DFT results

Formula & Symmetry & Method & V/N [Å3/atom] \\
\hline
Co1 Cu2 La8 & No. 12 & r²SCAN & 29 \\